NpBr3 (space group P63/m), (0001) surface, 8.7 Å film by GGA-PBEsol (remark: doubtful: the run may have ended in a false, metastable or unconverged electronic or spin state) => work function 4.6 eV
BaCoSi2, (100) film, about 10 Å thick (on the ordered crystal's own axes), with Sr for the outermost Ba by r²SCAN => work function 3.4 eV
TaWS3Te, Sb(Te) in a sheet, 1 out of 6 by mBEEF (remark: doubtful) => work function 6.0 eV
ZrAsS (space group No. 71), (100) surface, 3.6 Å thick film by MS0 => work function 3.9 eV
RhNi2Te6 (space group P-31m), (11-20) surface, 13.4 Å film by r²SCAN => work function 5.0 eV
HfTi2VO8, (001) slab, ca. 10 Å thick, in the ordered crystal's own setting, outermost O sites occupied by Se by r²SCAN => work function 5.7 eV
CaNiIn2 (space group Cmcm), (001) surface, 15.0 Å film by vdW-DF3-opt2 => work function 4.2 eV
CrPd3Cu3 (space group No. 176), (0001) surface, 4.4 Å thick film by GGA-PBEsol (remark: not the ground state) => work function 5.0 eV